First-principles data

a single Cu adatom on Co(0001) with Mg in a quarter of its top layer / r2SCAN+rVV10 (remark: not checked against measurements; the added element's arrangement is assumed) / hopping diffusion barrier E_hop along the lowest-barrier direction 0.641 eV
single Ru adatom on Mo(110) with Pt in a quarter of its top layer / RPBE (remark: not checked against measurements; the added element's arrangement is assumed) / hopping diffusion barrier E_hop along the lowest-barrier direction 1.008 eV / energy barrier for the exchange mechanism with a surface atom 0.818 eV
Rh self-adatom on Rh(110) / DFT-PBEsol (remark: the same calculation in r2SCAN+rVV10 missed its lab check on barriers; functionals disagree on its spin) / hopping diffusion barrier E_hop along the lowest-barrier direction 0.578 eV / ΔE_hop, second easiest direction 1.647 eV / energy barrier for the exchange mechanism with a surface atom 0.877 eV
Mo/Pd(2 ML)/Ru(0001) (single adatom, pseudomorphic film) / RPBE (remark: not checked against measurements; functionals disagree on its spin; the added element's arrangement is assumed) / hopping diffusion barrier E_hop along the lowest-barrier direction 0.065 eV
a single Ru adatom on Cu(111) with W in a quarter of its top layer / RPBE (remark: not checked against measurements; the adatom is metastable, as it's lower once it enters or rearranges the surface; it may sink or react before it hops; the added element's arrangement is assumed) / hopping diffusion barrier E_hop along the lowest-barrier direction 0.972 eV / energy barrier for the exchange mechanism with a surface atom 0.758 eV
isolated Pt atom on TiN(111) capped with a complete layer of O on the lattice sites of the next N layer / RPBE (remark: the same calculation in r2SCAN+rVV10 missed its lab check on barriers; the adatom is metastable, as it's lower once it enters or rearranges the surface; an idealized termination) / hopping diffusion barrier E_hop along the lowest-barrier direction 0.330 eV
isolated Ru adatom on Ta(110) under 1.5% biaxial tensile strain / r2SCAN+rVV10 (remark: not checked against measurements) / hopping diffusion barrier E_hop along the lowest-barrier direction 0.700 eV
single Si adatom on θ-TaN(0001), with a full layer of NH in the places of the next N / RPBE (remark: the same calculation in r2SCAN+rVV10 missed its lab check on barriers; an idealized termination) / hopping diffusion barrier E_hop along the lowest-barrier direction 0.655 eV
a single Mo adatom on diamond(111), with one H on each top C atom / rev-vdW-DF2 (remark: the same calculation in r2SCAN+rVV10 missed its lab check on barriers; the adatom is metastable, as it's lower once it enters or rearranges the surface; it has partly or wholly broken a bond of the surface) / hopping diffusion barrier E_hop along the lowest-barrier direction 1.785 eV
a single W adatom on Si(100)-(2×1), with one Cl on each dimer atom / r2SCAN+rVV10 (remark: this method missed its lab check on barriers; a lower route may have been missed; the adatom is metastable, as it's lower once it enters or rearranges the surface; it may sink or react before it hops; it lies within the top layers, so is no ordinary adatom) / hopping diffusion barrier E_hop along the lowest-barrier direction 1.474 eV
a single Mg adatom on bare α-quartz SiO2(0001), closed by siloxane bridges / DFT-PBEsol (remark: the same calculation in r2SCAN+rVV10 missed its lab check on barriers) / hopping diffusion barrier E_hop along the lowest-barrier direction 0.005 eV
single Cu adatom on W(110) with Ta in a quarter of its top layer / DFT-PBEsol (remark: not checked against measurements; the added element's arrangement is assumed) / hopping diffusion barrier E_hop along the lowest-barrier direction 0.495 eV
single adatom of W on a one-layer-thick WS₂ sheet / rev-vdW-DF2 (remark: the same calculation in r2SCAN+rVV10 missed its lab check on barriers; the adatom is metastable, as it's lower once it enters or rearranges the surface) / hopping diffusion barrier E_hop along the lowest-barrier direction 0.448 eV
Mo monomer on Pd(111) / r2SCAN+rVV10 (remark: this method missed its lab check on barriers; functionals disagree on its spin; the slab's magnetism may be an artefact) / hopping diffusion barrier E_hop along the lowest-barrier direction 0.079 eV
single Al adatom on Al(111) with 3% in-plane biaxial compression / r2SCAN+rVV10 (remark: not checked against measurements) / hopping diffusion barrier E_hop along the lowest-barrier direction 0.029 eV
isolated C adatom on the bare TaC(100) surface / rev-vdW-DF2 (remark: the same calculation in r2SCAN+rVV10 missed its lab check on barriers) / hopping diffusion barrier E_hop along the lowest-barrier direction 0.825 eV
a single B adatom on monolayer MoS2 / DFT-PBEsol (remark: the same calculation in r2SCAN+rVV10 missed its lab check on barriers; the adatom is metastable, as it's lower once it enters or rearranges the surface; it may sink or react before it hops) / hopping diffusion barrier E_hop along the lowest-barrier direction 0.339 eV
H monomer on Ti(0001) / DFT-PBEsol (remark: the same calculation in r2SCAN+rVV10 missed its lab check on barriers; the program warned about an electronic state) / hopping diffusion barrier E_hop along the lowest-barrier direction 0.254 eV
isolated Cu adatom on the bare AlN(101̄0) surface / HSE06//r2SCAN+rVV10 (remark: the same calculation in r2SCAN+rVV10 missed its lab check on barriers) / hopping diffusion barrier E_hop along the lowest-barrier direction 0.577 eV / ΔE_hop, second easiest direction 1.192 eV
individual platinum atom on a bare (0001)-oriented alpha-Al₂O₃ substrate / HSE06//r2SCAN+rVV10 (remark: the same calculation in r2SCAN+rVV10 missed its lab check on barriers) / hopping diffusion barrier E_hop along the lowest-barrier direction 0.558 eV
single Ir atom adsorbed on a pseudomorphic Rh single layer on Ir(111) / DFT-PBEsol (remark: not checked against measurements; the added element's arrangement is assumed) / hopping diffusion barrier E_hop along the lowest-barrier direction 0.252 eV
a single Cu adatom on bare NiAl(110) / r2SCAN+rVV10 (remark: this method missed its lab check on barriers) / hopping diffusion barrier E_hop along the lowest-barrier direction 0.418 eV